Simulation summary

r2SCAN with a full core hole run on low-density a-InGaZnO4 model with ρ = 4.75 g·cm⁻³, O atom (neighbours Ga at 1.83 Å (which has 4 O), In at 2.14 Å (6 O), In at 2.14 Å (5 O)), no defects, quench #2, broadening = 1 eV, energy calibrated to expt. ZnO peak (remark: such values missed their lab check; a learned potential made the glass) finished: O K-edge absorption onset at a cross section of 0.25 Mb = 531.52 eV, center of mass of the O K-edge XAS spectrum between 528 and 548 eV = 538.59 eV, O K-edge XANES peak energy (peak 1 of 3) = 533.4 eV, O K-edge XAS peak position (peak 2 of 3) = 539.2 eV, energy of the 3rd of 3 peaks in the O K-edge XAS spectrum = 543.3 eV